Computed values

Al6ZnAg3 (P-3m1, #164); DFT (PBEsol) (remark: without LO-TO splitting); highest-frequency Γ mode without LO–TO splitting 351 cm-1
ordered Hf1.5Ti0.5Pt9In (I4mm, #107); DFT (PBEsol); cell volume per atom 15.6 Å³/atom
LaSc4Ni5 (P4/mmm); MACE-MPA-0 (machine-learned potential); cell volume per atom 17.1 Å³/atom
Zr6CO2, thin film exposing the (10-10) face, around 15 Å in thickness, indices relative to the ordered structure's axes, outermost O exchanged for N; hybrid DFT (HSE06); calculated energy gap 0.00 eV
Ti6PtGe2 (P-62m), neutral Ti-on-Ge antisite, 27-atom cell; DFT (PBEsol); average DOS within approximately ±0.4 eV of the Fermi level 1.023 states/eV per atom
Pt2FeV(001) (Pmmn, #59), slab thickness = 9.4 Å; DFT (r2SCAN) (remark: doubtful); surface formation energy 1.88 J/m2
NbCsP2O8 (C2/m, #12), neutral interstitial H atom, 36-site supercell; hybrid DFT (HSE06); calculated largest energy gap near the Fermi level 3.768 eV; calculated energy of the lowest unoccupied state relative to the highest occupied state 0.173 eV; net spin magnetization integrated over the cell 1 μ_B; highest spin moment of any atom 0.262 μ_B
Zn2Ag5Ca2 (P4/mmm, #123), neutral Ca self-interstitial, vs. pure elements, 36 atoms/cell; DFT (PBEsol); energy of formation 1.41 eV
ZnSnS2, ultrathin sheet; DFT (PBEsol) (remark: doubtful); ionization potential (IP) 5.92 eV
WVNbTaTe8 (Cm, #8); PBEsol+DMFT; calculated energy gap 0.00 eV
Y8SbTe4Se3 (R-3m, #166); rev-vdW-DF2; average DOS within approximately ±0.4 eV of the Fermi level 0.452 states/eV per atom
CrScNa2O4 (P2/m, #10), neutral O monovacancy (6-fold site), vs. pure elements, 32 atoms/cell; DFT (PBEsol); energy of formation 6.01 eV
Ag4Sc3Ge2 (P31m, #157); r2SCAN+SOC; average DOS within approximately ±0.4 eV of the Fermi level 0.441 states/eV per atom
CsTiSeS2 (P-1), (110) surface, 3.4 Å film; DFT (LDA); electron affinity χ 3.34 eV
MnNa2H6 (Fm-3m, #225); DFT (r2SCAN); compression modulus 23 GPa
Y3CoTe (P21/m); HSE12s; calculated energy gap 0.00 eV
Ti4C2SnPb (P2/m, #10); hybrid DFT (HSE06); E_form -0.72 eV/atom
BaGaAlTe4 (P4/nbm), (100) surface, 16.8 Å film; DFT (LDA); electron affinity χ 4.27 eV
SnAg2BeTe4 (I-42m, #121); DFT (r2SCAN); a-axis lattice constant 6.087 Å; c lattice constant 13.10 Å; density 5.841 g/cm³; mean nearest-neighbour distance 2.598 Å; minimum atomic pair distance r_min 2.486 Å
CuAg6(11-20) (R-3, #148), slab thickness = 11.2 Å; r2SCAN+rVV10; surface formation energy 1.42 J/m2
AlPd4La (Cmmm, #65), Sc atom occupying a La lattice site, substituted fraction x = 1/6; DFT (r2SCAN); average DOS within approximately ±0.4 eV of the Fermi level 0.360 states/eV per atom
Ga3Co2Fe3 (R3m, #160); DFT (PBEsol); average DOS within approximately ±0.4 eV of the Fermi level 0.873 states/eV per atom; highest spin moment of any atom 2.591 μ_B
HfZnN2 (P3m1, #156), C atom occupying a N lattice site (6-fold site), substituted fraction x = 1/18; hybrid DFT (HSE06) (remark: doubtful: it includes the strain energy of another functional's geometry); substitution energy E_sub 3.61 eV
Sc2N(11-20) (P63mc, #186), slab thickness = 9.6 Å; optB88-vdW (remark: doubtful: it includes the strain energy of another functional's geometry); surface formation energy 1.90 J/m2